{"formula": "an O vacancy near the interface of amorphous Al2O3 on amorphous SiO2", "case": "6.1 Å into the amorphous SiO2 from interface 1, total charge 0, reaction: among the atoms of Si-Si + a free H atom, a step that forms Si-H", "xc": "r²SCAN", "remark": "one path at one site in one model; a more direct path may be much lower; may include a change elsewhere in the stack; not checked against measurements", "relative energy of the transition state, referenced to the neutral site plus a free H atom [eV]": -0.06}
{"formula": "an O vacancy near the interface of orthorhombic HfO2(100) on amorphous SiO2", "case": "5.0 Å into the amorphous SiO2 from interface 1, total charge 0, reaction: Si-Si + a free H atom → Si• + H-Si, or a bridge of H", "xc": "r²SCAN", "remark": "one path at one site in one model; an end point may not be fully relaxed; may include a change elsewhere in the stack; not checked against measurements", "relative energy of the transition state, referenced to the neutral site plus a free H atom [eV]": -0.06, "EFS relative to neutral site + free H atom [eV]": -1.51}